PtSn3S7Se [R3m] by PET-OMat-S (machine-learned potential) -> lowest optical phonon at the zone centre (negative if imaginary) 62.38 cm⁻¹, mean lattice thermal conductivity at 300 K 6.903 W/(m K), lattice thermal conductivity across the c axis at 300 K 5.744 W/(m K), lattice thermal conductivity along the c axis at 300 K 9.223 W/(m K), mean lattice thermal conductivity at 300 K with a single isotope of each element 7.014 W/(m K)
Na2SrSbH [P4/mmm] by PET-MAD-S 1.6 (machine-learned potential) -> bulk modulus 30 GPa
Cu2HgPbTe4 [I-42m] by PET-OMAD-S (machine-learned potential) (remark: without LO-TO splitting) -> top optical phonon 181 cm-1
ordered CdS0.25Se0.75 [Pm], +1.6% biaxial strain parallel to (001) by DFT-HSE06 -> lowest optical phonon at the zone centre (negative if imaginary) 39.54 cm⁻¹
ordered NaAl0.5Ga0.5S2 [I-4] by DFT-PBEsol -> elastic constant C44 21.84 GPa, shear modulus (Hill average) 11.42 GPa, Young's modulus (Hill average) 30.98 GPa, Poisson's ratio (Hill average) 0.356, longitudinal speed of sound in a polycrystal 4.507 km/s, transverse speed of sound in a polycrystal 2.131 km/s
CaZnAl6 [P4/mmm] by DFT-r2SCAN -> density 2.816 g/cm³, mean distance to the nearest neighbour 2.673 Å, lattice constant a 4.348 Å, lattice constant c 8.342 Å, mean distance from the Zn site to its 8 nearest neighbours 2.592 Å
ordered Ga0.5Al0.5As [Pmm2] by GFN1-xTB (tight binding) -> volume 22.8 Å³/atom
Y2AlAg [Fm-3m] by DFT-r2SCAN -> energy of formation -0.41 eV/atom
AlNbO4 [P2/c] by HSE06+BSE -> binding energy of the lowest direct exciton 0.709 eV, energy of the lowest bright exciton 4.288 eV, refractive index at 589 nm with excitons 2.295
RbAg2RhF6 [R-3], -0.8% biaxial strain parallel to (11-20) by WC -> volume 16.3 Å³/atom
Ta2NbWC3 [R3m] by DFT-r2SCAN -> density of states within about 0.2 eV of the Fermi level 0.340 states/eV per atom
HgZnSe2 [P-4m2], at 4.5 GPa by DFT-r2SCAN -> volume 24.3 Å³/atom
In2SnPb [I-4m2] by DFT-r2SCAN -> volume 28.1 Å³/atom
Ta2SiC [P63/mmc] by DFT-r2SCAN -> density of states within about 0.2 eV of the Fermi level 0.310 states/eV per atom
ordered BeZn1.5Cd0.5SeTe2 [C2] by DFT-PBEsol -> lowest optical phonon at the zone centre (negative if imaginary) 43.75 cm⁻¹
LaTeCl [Pnma] by GW (G₀W₀@r²SCAN) -> calculated band gap 2.03 eV